Hf2FeCo6 in C2/m was studied in WC (remark: doubtful: it includes the strain energy of another functional's geometry), where its formation energy from the elements equals -0.27 eV atom⁻¹. Within r2SCAN+rVV10, triclinic Hf4NbVSe6Te6 in P1, #1 is found to have a formation energy from the elements of -1.05 eV atom⁻¹. Experiment gives Sr3As2 (phase not stated) a formation enthalpy of -147.3 kcal/mol (298 K). Within PBEsol, Sr3As2 in Immm is found to have a formation energy from the elements of -1.01 eV atom⁻¹. trigonal Al3NiPt in P3m1, #156 was studied in PBEsol, where its formation energy from the elements equals -0.80 eV atom⁻¹. Within HSE06, trigonal Mg4BC in P-3m1, #164 (P-3m1-ordered, unlike-pair fraction 100%) (remark: doubtful: it includes the strain energy of another functional's geometry) is found to have a formation energy from the elements of 0.10 eV atom⁻¹. trigonal Nb5WC3N3 in P3m1, #156 was studied in r2SCAN, where its formation energy from the elements equals -0.78 eV atom⁻¹. tetragonal MgSn4S5 in I4/m, #87 was studied in SOGGA, where its formation energy from the elements equals -0.62 eV atom⁻¹. Within PBEsol, cubic ZrSc3N4 in Pm-3m, #221 is found to have a formation energy from the elements of -2.11 eV atom⁻¹. Experimentally, WO2 (P21/c) has a formation enthalpy of -560.7 kJ/mol (298 K). Within r2SCAN+D3(BJ), cubic tungsten dioxide in Fm-3m, #225 is found to have a formation energy from the elements of -1.55 eV atom⁻¹. rhombohedral ordered PbS0.5Te0.5 in R3m, #160 (R3m-ordered, unlike-pair fraction 38%) was studied in PBEsol, where its formation energy from the elements equals -0.44 eV atom⁻¹. AgAuAl in Amm2 was studied in LDA (remark: doubtful: it includes the strain energy of another functional's geometry), where its formation energy from the elements equals -0.26 eV atom⁻¹. orthorhombic C8H6I2N2 in Pca2_1, #29 was studied in PET-MAD-S 1.6+D3(BJ) (machine-learned potential), where its formation energy from the elements equals -0.02 eV atom⁻¹. Within RPA@r2SCAN, PtAu in Cmmm (remark: doubtful: it includes the strain energy of another functional's geometry) is found to have a formation energy from the elements of 0.04 eV atom⁻¹. monoclinic ZrSeTe in P2_1/m, #11 was studied in PET-MAD-S 1.6 (machine-learned potential) (remark: doubtful: it includes the strain energy of another functional's geometry), where its formation energy from the elements equals -1.32 eV atom⁻¹. Within PBEsol, monoclinic HfCr3C2N2 in C2/m, #12 is found to have a formation energy from the elements of -0.44 eV atom⁻¹. monoclinic LaPt4CuGa2 in C2/m, #12 was studied in SevenNet-l3i5 (machine-learned potential), where its formation energy from the elements equals -0.74 eV atom⁻¹. Within PET-OMAD-S (machine-learned potential), rhombohedral Pb4MgSe4Te in R3m, #160 is found to have a formation energy from the elements of -0.60 eV atom⁻¹. Within MS1, Bi4Sn3O12 in I4/mmm (remark: doubtful: it includes the strain energy of another functional's geometry) is found to have a formation energy from the elements of -1.28 eV atom⁻¹. Within PBEsol, TiFeCoGa in F-43m is found to have a formation energy from the elements of -0.55 eV atom⁻¹. orthorhombic BaIr in Cmcm, #63 was studied in PBEsol, where its formation energy from the elements equals -0.08 eV atom⁻¹. rhombohedral KMoBr6 in R-3m, #166 was studied in AM05 (remark: doubtful: it includes the strain energy of another functional's geometry), where its formation energy from the elements equals -1.09 eV atom⁻¹. Within r2SCAN, monoclinic MnCr2Co3 in C2/m, #12 (remark: doubtful: a missing or small moment may come from starting with too little spin, or none) is found to have a formation energy from the elements of 0.33 eV atom⁻¹. Y3Pd2Al in P4/mmm was studied in r2SCAN, where its formation energy from the elements equals -0.76 eV atom⁻¹. Within rVV10, MnFe2Co4Ni2 in P3m1 (remark: doubtful: it includes the strain energy of another functional's geometry) is found to have a formation energy from the elements of 0.08 eV atom⁻¹. Within PBEsol, orthorhombic Co5Ni3Ag2 in Amm2, #38 is found to have a formation energy from the elements of 0.26 eV atom⁻¹. Within r2SCAN, orthorhombic TiIrGe in Pnma, #62 is found to have a formation energy from the elements of -0.78 eV atom⁻¹. tetragonal CeMnCuGe2 in I-4m2, #119 was studied in r2SCAN (remark: doubtful: the cell isn't fully relaxed), where its formation energy from the elements equals -0.54 eV atom⁻¹. Within r2SCAN, VScO3 in P63/mmc is found to have a formation energy from the elements of -3.02 eV atom⁻¹. Within PBEsol, hexagonal Ta2Nb2CrN5 in P-6m2, #187 is found to have a formation energy from the elements of -1.16 eV atom⁻¹. rhombohedral InLaS2 in R-3m, #166 was studied in PBEsol, where its formation energy from the elements equals -0.72 eV atom⁻¹. orthorhombic Hf2NbIn in Cmcm, #63 was studied in PET-OMat-S (machine-learned potential), where its formation energy from the elements equals -0.12 eV atom⁻¹. rhombohedral Li2ScAlO4 in R-3m, #166 was studied in PBEsol, where its formation energy from the elements equals -2.71 eV atom⁻¹.